First-principles data

We ran DFT-PBEsol on the TiN(100)-supported Ti_6 cluster (bare support) (prior to any reaction with the substrate) (remark: the same calculation in r2SCAN+rVV10 missed its lab check; a larger cell may hold a lower, longer shape; its magnetic state differs between methods) and found that its energy of the heaped or upright form less the flat-lying form is 1.08 eV.